Computed values

chalcopyrite-type ZnSiP₂
functional: Boltzmann equation in the hybrid HSE06
wave-like tunneling fraction of κ_L at 300 K from the Boltzmann transport equation with HSE06: 0.57 %
ratio of maximum to minimum directional lattice thermal conductivity at 300 K from the Boltzmann transport equation with HSE06: 1.03
phonon thermal conductivity κ_ph in the direction where it is lowest, from the Boltzmann equation with HSE06 at 300 K: 27.21 W m-1 K-1
average fractional linewidth Γ/ω at T = 300 K from the HSE06 phonon BTE: 0.62 %
Tr(κ_ph)/3 at 300 K at the HSE06 level: 27.5 W m-1 K-1

La₂MgSnO₆ (space group P2₁/c)
functional: Boltzmann equation in the hybrid HSE06
wave-like tunneling fraction of κ_L at 300 K from the Boltzmann transport equation with HSE06: 8.89 %
ratio of maximum to minimum directional lattice thermal conductivity at 300 K from the Boltzmann transport equation with HSE06: 1.23
phonon thermal conductivity κ_ph in the direction where it is lowest, from the Boltzmann equation with HSE06 at 300 K: 4.01 W m-1 K-1
average fractional linewidth Γ/ω at T = 300 K from the HSE06 phonon BTE: 2.64 %
Tr(κ_ph)/3 at 300 K at the HSE06 level: 4.5 W m-1 K-1

CuInF₆ (space group R3̄)
functional: Boltzmann equation in the hybrid HSE06
wave-like tunneling fraction of κ_L at 300 K from the Boltzmann transport equation with HSE06: 5.01 %
mean relative phonon linewidth at 300 K (HSE06): 2.9 %

BeAl₂SiN₄ (space group I4̄2m)
functional: Boltzmann equation in the hybrid HSE06
wave-like tunneling fraction of κ_L at 300 K from the Boltzmann transport equation with HSE06: 0.24 %
ratio of maximum to minimum directional lattice thermal conductivity at 300 K from the Boltzmann transport equation with HSE06: 1.18
phonon thermal conductivity κ_ph in the direction where it is lowest, from the Boltzmann equation with HSE06 at 300 K: 107.67 W m-1 K-1
average fractional linewidth Γ/ω at T = 300 K from the HSE06 phonon BTE: 0.24 %
HSE06-BTE ⟨κ_l⟩ at 300 K: 113.99 W m-1 K-1
HSE06 mean lattice thermal conductivity κ_lat at 300 K including boundary scattering in 20 nm grains: 20.5 W m-1 K-1

ZnTiNb₂O₈ (space group P2)
functional: Boltzmann equation in the hybrid HSE06
wave-like tunneling fraction of κ_L at 300 K from the Boltzmann transport equation with HSE06: 23.15 %
ratio of maximum to minimum directional lattice thermal conductivity at 300 K from the Boltzmann transport equation with HSE06: 2.42
phonon thermal conductivity κ_ph in the direction where it is lowest, from the Boltzmann equation with HSE06 at 300 K: 1.82 W m-1 K-1
average fractional linewidth Γ/ω at T = 300 K from the HSE06 phonon BTE: 4.33 %
HSE06-BTE ⟨κ_l⟩ at 300 K: 3.13 W m-1 K-1
HSE06 mean lattice thermal conductivity κ_lat at 300 K including boundary scattering in 20 nm grains: 2.16 W m-1 K-1

ordered Ge₀.₅Si₀.₅O₂ (space group I4̄)
functional: Boltzmann equation in the hybrid HSE06
wave-like tunneling fraction of κ_L at 300 K from the Boltzmann transport equation with HSE06: 2.07 %
ratio of maximum to minimum directional lattice thermal conductivity at 300 K from the Boltzmann transport equation with HSE06: 1.39
phonon thermal conductivity κ_ph in the direction where it is lowest, from the Boltzmann equation with HSE06 at 300 K: 8.42 W m-1 K-1
average fractional linewidth Γ/ω at T = 300 K from the HSE06 phonon BTE: 1.98 %
Tr(κ_ph)/3 at 300 K at the HSE06 level: 10.6 W m-1 K-1

ilmenite CdTiO3 (space group R-3)
functional: Boltzmann equation in the hybrid HSE06
wave-like tunneling fraction of κ_L at 300 K from the Boltzmann transport equation with HSE06: 8.15 %
ratio of maximum to minimum directional lattice thermal conductivity at 300 K from the Boltzmann transport equation with HSE06: 1.20
phonon thermal conductivity κ_ph in the direction where it is lowest, from the Boltzmann equation with HSE06 at 300 K: 4.94 W m-1 K-1
average fractional linewidth Γ/ω at T = 300 K from the HSE06 phonon BTE: 3.16 %
Tr(κ_ph)/3 at 300 K at the HSE06 level: 5.59 W m-1 K-1

Cd₂SnSiP₄ (space group I4̄)
functional: Boltzmann equation in the hybrid HSE06
wave-like tunneling fraction of κ_L at 300 K from the Boltzmann transport equation with HSE06: 0.41 %
ratio of maximum to minimum directional lattice thermal conductivity at 300 K from the Boltzmann transport equation with HSE06: 1.09
phonon thermal conductivity κ_ph in the direction where it is lowest, from the Boltzmann equation with HSE06 at 300 K: 12.42 W m-1 K-1
average fractional linewidth Γ/ω at T = 300 K from the HSE06 phonon BTE: 0.95 %
Tr(κ_ph)/3 at 300 K at the HSE06 level: 13.2 W m-1 K-1

Sc₄Ga₂O (space group I4/mmm)
functional: Boltzmann equation in the hybrid HSE06
wave-like tunneling fraction of κ_L at 300 K from the Boltzmann transport equation with HSE06: 3.04 %
mean relative phonon linewidth at 300 K (HSE06): 1.9 %

ScGa(BO3)2 (space group R-3)
functional: Boltzmann equation in the hybrid HSE06
wave-like tunneling fraction of κ_L at 300 K from the Boltzmann transport equation with HSE06: 3.00 %
ratio of maximum to minimum directional lattice thermal conductivity at 300 K from the Boltzmann transport equation with HSE06: 1.18
phonon thermal conductivity κ_ph in the direction where it is lowest, from the Boltzmann equation with HSE06 at 300 K: 12.27 W m-1 K-1
average fractional linewidth Γ/ω at T = 300 K from the HSE06 phonon BTE: 1.20 %
Tr(κ_ph)/3 at 300 K at the HSE06 level: 13.78 W m-1 K-1

ZnNiSi₂O₆ (space group C2/c)
functional: Boltzmann equation in the hybrid HSE06
wave-like tunneling fraction of κ_L at 300 K from the Boltzmann transport equation with HSE06: 8.72 %
mean relative phonon linewidth at 300 K (HSE06): 2.1 %

Co3(C2O4)(SeO3)2 (space group C2/m)
functional: Boltzmann equation in the hybrid HSE06
wave-like tunneling fraction of κ_L at 300 K from the Boltzmann transport equation with HSE06: 11.16 %
average fractional linewidth Γ/ω at T = 300 K from the HSE06 phonon BTE: 3.69 %

Zn₃BeSe₄ (space group I4̄2m)
functional: Boltzmann equation in the hybrid HSE06
wave-like tunneling fraction of κ_L at 300 K from the Boltzmann transport equation with HSE06: 0.77 %
ratio of maximum to minimum directional lattice thermal conductivity at 300 K from the Boltzmann transport equation with HSE06: 1.02
phonon thermal conductivity κ_ph in the direction where it is lowest, from the Boltzmann equation with HSE06 at 300 K: 14.89 W m-1 K-1
average fractional linewidth Γ/ω at T = 300 K from the HSE06 phonon BTE: 0.65 %
Tr(κ_ph)/3 at 300 K at the HSE06 level: 15.1 W m-1 K-1

La₂InN (space group Cmcm)
functional: Boltzmann equation in the hybrid HSE06
wave-like tunneling fraction of κ_L at 300 K from the Boltzmann transport equation with HSE06: 4.60 %
average fractional linewidth Γ/ω at T = 300 K from the HSE06 phonon BTE: 3.58 %

Mg6TiO8 (space group Fm-3m)
functional: Boltzmann equation in the hybrid HSE06
wave-like tunneling fraction of κ_L at 300 K from the Boltzmann transport equation with HSE06: 6.68 %
ratio of maximum to minimum directional lattice thermal conductivity at 300 K from the Boltzmann transport equation with HSE06: 1.00
phonon thermal conductivity κ_ph in the direction where it is lowest, from the Boltzmann equation with HSE06 at 300 K: 11.57 W m-1 K-1
mean relative phonon linewidth at 300 K (HSE06): 1.6 %
Tr(κ_ph)/3 at 300 K at the HSE06 level: 11.57 W m-1 K-1

wurtz-kesterite Li₂ZnSnS₄
functional: Boltzmann equation in the hybrid HSE06
wave-like tunneling fraction of κ_L at 300 K from the Boltzmann transport equation with HSE06: 1.62 %
ratio of maximum to minimum directional lattice thermal conductivity at 300 K from the Boltzmann transport equation with HSE06: 1.26
phonon thermal conductivity κ_ph in the direction where it is lowest, from the Boltzmann equation with HSE06 at 300 K: 7.05 W m-1 K-1
average fractional linewidth Γ/ω at T = 300 K from the HSE06 phonon BTE: 1.25 %
Tr(κ_ph)/3 at 300 K at the HSE06 level: 7.89 W m-1 K-1

La3MoO6 (space group R-3)
functional: Boltzmann equation in the hybrid HSE06
wave-like tunneling fraction of κ_L at 300 K from the Boltzmann transport equation with HSE06: 5.65 %
average fractional linewidth Γ/ω at T = 300 K from the HSE06 phonon BTE: 2.10 %

InGeO₃ (space group P3̄1m)
functional: Boltzmann equation in the hybrid HSE06
wave-like tunneling fraction of κ_L at 300 K from the Boltzmann transport equation with HSE06: 1.14 %
ratio of maximum to minimum directional lattice thermal conductivity at 300 K from the Boltzmann transport equation with HSE06: 1.29
phonon thermal conductivity κ_ph in the direction where it is lowest, from the Boltzmann equation with HSE06 at 300 K: 17.05 W m-1 K-1
average fractional linewidth Γ/ω at T = 300 K from the HSE06 phonon BTE: 1.19 %
Tr(κ_ph)/3 at 300 K at the HSE06 level: 20.4 W m-1 K-1

stannite-type Cu₂FeGeSe₄
functional: Boltzmann equation in the hybrid HSE06
wave-like tunneling fraction of κ_L at 300 K from the Boltzmann transport equation with HSE06: 2.12 %
average fractional linewidth Γ/ω at T = 300 K from the HSE06 phonon BTE: 2.20 %

BeTe (space group F-43m)
functional: Boltzmann equation in the hybrid HSE06
wave-like tunneling fraction of κ_L at 300 K from the Boltzmann transport equation with HSE06: 0.00 %
ratio of maximum to minimum directional lattice thermal conductivity at 300 K from the Boltzmann transport equation with HSE06: 1.00
phonon thermal conductivity κ_ph in the direction where it is lowest, from the Boltzmann equation with HSE06 at 300 K: 87.15 W m-1 K-1
average fractional linewidth Γ/ω at T = 300 K from the HSE06 phonon BTE: 0.20 %
Tr(κ_ph)/3 at 300 K at the HSE06 level: 87.1 W m-1 K-1

La2O2(O2) (space group C2/m)
functional: Boltzmann equation in the hybrid HSE06
wave-like tunneling fraction of κ_L at 300 K from the Boltzmann transport equation with HSE06: 2.42 %
ratio of maximum to minimum directional lattice thermal conductivity at 300 K from the Boltzmann transport equation with HSE06: 1.55
phonon thermal conductivity κ_ph in the direction where it is lowest, from the Boltzmann equation with HSE06 at 300 K: 5.94 W m-1 K-1
average fractional linewidth Γ/ω at T = 300 K from the HSE06 phonon BTE: 2.16 %
Tr(κ_ph)/3 at 300 K at the HSE06 level: 7.9 W m-1 K-1

ZnAlSbTe (space group R3m)
functional: Boltzmann equation in the hybrid HSE06
wave-like tunneling fraction of κ_L at 300 K from the Boltzmann transport equation with HSE06: 0.27 %
ratio of maximum to minimum directional lattice thermal conductivity at 300 K from the Boltzmann transport equation with HSE06: 1.13
phonon thermal conductivity κ_ph in the direction where it is lowest, from the Boltzmann equation with HSE06 at 300 K: 14.22 W m-1 K-1
average fractional linewidth Γ/ω at T = 300 K from the HSE06 phonon BTE: 0.63 %
Tr(κ_ph)/3 at 300 K at the HSE06 level: 15.41 W m-1 K-1

SrO₂ (space group Immm)
functional: Boltzmann equation in the hybrid HSE06
wave-like tunneling fraction of κ_L at 300 K from the Boltzmann transport equation with HSE06: 3.87 %
HSE06 anisotropy ratio (max/min) of the lattice thermal conductivity at 300 K: 1.59
κ_L along the lowest-κ_L direction (HSE06, 300 K): 4.17 W m-1 K-1
mean relative phonon linewidth at 300 K (HSE06): 6.9 %
HSE06-BTE ⟨κ_l⟩ at 300 K: 5.26 W m-1 K-1

Mg₂InSbN₄ (space group Pmn2₁)
functional: Boltzmann equation in the hybrid HSE06
wave-like tunneling fraction of κ_L at 300 K from the Boltzmann transport equation with HSE06: 0.22 %
ratio of maximum to minimum directional lattice thermal conductivity at 300 K from the Boltzmann transport equation with HSE06: 1.61
phonon thermal conductivity κ_ph in the direction where it is lowest, from the Boltzmann equation with HSE06 at 300 K: 39.02 W m-1 K-1
average fractional linewidth Γ/ω at T = 300 K from the HSE06 phonon BTE: 0.42 %
HSE06-BTE ⟨κ_l⟩ at 300 K: 50.51 W m-1 K-1
HSE06 mean lattice thermal conductivity κ_lat at 300 K including boundary scattering in 20 nm grains: 6.63 W m-1 K-1